{"compound": "tetragonal Pd4Nb", "space_group": "I4/m, no. 87", "method": "DFT (r2SCAN)", "SC transition temperature (mu star = 0.10) [K]": 0.00, "SC transition temperature (mu star = 0.16) [K]": 0.00}
{"compound": "Zr2TaNbGe2", "space_group": "Immm", "method": "DFT (r2SCAN)", "SC transition temperature (mu star = 0.10) [K]": 0.00, "SC transition temperature (mu star = 0.16) [K]": 0.00}
{"compound": "L21 SnNi2Mg", "method": "PBEsol with spin–orbit coupling", "SC transition temperature (mu star = 0.10) [K]": 0.00, "SC transition temperature (mu star = 0.16) [K]": 0.00}
{"compound": "tetragonal Sn2Rh2Sr", "space_group": "P4/nmm, no. 129", "method": "PBEsol with spin–orbit coupling", "SC transition temperature (mu star = 0.10) [K]": 0.38, "SC transition temperature (mu star = 0.16) [K]": 0.00}
{"compound": "orthorhombic Ga3ZnTi2", "space_group": "Cmmm, no. 65", "method": "DFT (r2SCAN)", "SC transition temperature (mu star = 0.10) [K]": 0.00, "SC transition temperature (mu star = 0.16) [K]": 0.00}
{"compound": "Ta5Se2", "space_group": "I4/mmm", "method": "PBEsol with spin–orbit coupling", "SC transition temperature (mu star = 0.10) [K]": 1.9, "SC transition temperature (mu star = 0.16) [K]": 0.62}
{"compound": "SrNiIn4", "space_group": "Cmcm", "method": "DFT (r2SCAN)", "SC transition temperature (mu star = 0.10) [K]": 0.19, "SC transition temperature (mu star = 0.16) [K]": 0.00}
{"compound": "C15 Pt2La", "space_group": "Fd-3m, no. 227", "method": "PBEsol with spin–orbit coupling", "SC transition temperature (mu star = 0.10) [K]": 0.00, "SC transition temperature (mu star = 0.16) [K]": 0.00}
{"compound": "SrAuIn2Ge", "space_group": "I4mm", "method": "DFT (r2SCAN)", "SC transition temperature (mu star = 0.10) [K]": 0.00, "SC transition temperature (mu star = 0.16) [K]": 0.00}
{"compound": "cubic Bi3Ba", "space_group": "Pm-3m, no. 221", "method": "PBEsol with spin–orbit coupling", "SC transition temperature (mu star = 0.10) [K]": 5.5, "SC transition temperature (mu star = 0.16) [K]": 4.2}
{"compound": "orthorhombic Rh5Sr2B4", "space_group": "Fmmm, no. 69", "method": "DFT (r2SCAN)", "SC transition temperature (mu star = 0.10) [K]": 8.7, "SC transition temperature (mu star = 0.16) [K]": 4.1}
{"compound": "hexagonal Sn2In3RhLa3", "space_group": "P-62m, no. 189", "method": "PBEsol with spin–orbit coupling", "SC transition temperature (mu star = 0.10) [K]": 0.00, "SC transition temperature (mu star = 0.16) [K]": 0.00}
{"compound": "C15 CaAl2", "space_group": "Fd-3m", "method": "DFT (r2SCAN)", "SC transition temperature (mu star = 0.10) [K]": 0.35, "SC transition temperature (mu star = 0.16) [K]": 0.00}
{"compound": "hexagonal ZnHf5Sb3", "space_group": "P6_3/mcm, no. 193", "method": "PBEsol with spin–orbit coupling", "SC transition temperature (mu star = 0.10) [K]": 0.00, "SC transition temperature (mu star = 0.16) [K]": 0.00}
{"compound": "hexagonal NiYP", "space_group": "P6_3/mmc, no. 194", "method": "DFT (r2SCAN)", "SC transition temperature (mu star = 0.10) [K]": 0.19, "SC transition temperature (mu star = 0.16) [K]": 0.00}
{"compound": "cubic Zn11Rh2", "space_group": "I-43m, no. 217", "method": "DFT (r2SCAN)", "SC transition temperature (mu star = 0.10) [K]": 0.59, "SC transition temperature (mu star = 0.16) [K]": 0.00}